Calculated properties

rhombohedral BiSbSTe2 (space group R3m) by GW (G₀W₀@PBE) → calculated smallest direct gap 0.712 eV
alpha-PbO2-type stannic oxide by PBE → elastic Debye temperature 482.4 K; vs lab value: SnO2 (rutile, P42/mnm): Debye temperature = 563 K
orthorhombic YSc2Al2N5 (space group Imm2) by r2SCAN+rVV10+SOC → formation energy -1.68 eV per atom
rhombohedral CrFeO3 (space group R32), +2.25% (11-20) biaxial strain by rigid-ion Morse (force field) → volume 9.9 Å³ per atom
trigonal Au4Pd5Sn3 (space group P3m1) by PW91 → density of states within about 0.4 eV of the Fermi level 0.395 states/eV per atom
cubic calcium difluoride, ε_biax = +1% in the (001) plane, all other strains zero by PET-MAD-S 1.6+D3(BJ) (machine-learned potential) → energy relative to the unstrained cell 1.654 meV/atom, mean in-plane stress, positive in tension 1.973 GPa
lead sulphide, sheet by LAK → calculated band gap 2.41 eV
rhombohedral CsHgAs3O6 (space group R3) by LDA → volume 19.0 Å³ per atom
orthorhombic AlGaZnO4 (space group Imma) by LDA → calculated smallest direct gap 3.197 eV
rhombohedral BaAl2TiO6 (space group R32) by r2SCAN → density 5.177 g/cm³, mean distance to the nearest neighbour 1.924 Å, lattice constant a 5.284 Å, lattice constant c 13.34 Å, mean distance from the Ba site to its 3 nearest neighbours 2.458 Å
Cd2ZnS2Se (space group Imm2), -2.4% biaxial strain in the (010) plane by PBE → longest distance from Se to its first shell of neighbours 2.632 Å, strain normal to the (010) plane 2.229 %
monoclinic EuCaMn4P4 (space group P2/m), -0.8% (001) biaxial strain by PBE → largest spin moment on one atom 6.418 μB, energy relative to the unstrained cell 1.535 meV/atom, mean in-plane stress, positive in tension -1.635 GPa
orthorhombic WTi2VS8 (space group Cmm2) by r2SCAN+rVV10 (remark: doubtful: it includes the strain energy of another functional's geometry) → formation energy -1.09 eV per atom
orthorhombic Ir5CoAl6 (space group Cmmm) by r2SCAN → magnetic moment 0.06 μB per atom
monoclinic LaCuSTe (space group P21/c), +0.75% (010) biaxial strain by HSEsol → calculated band gap 1.03 eV
cubic MnGa (space group Pm-3m) by PBEsol → density of states within about 0.2 eV of the Fermi level 0.835 states/eV per atom, mean Fermi velocity 3.117 10⁵ m/s, spin polarisation near the Fermi level -71.60 %, largest spin moment on one atom 1.784 μB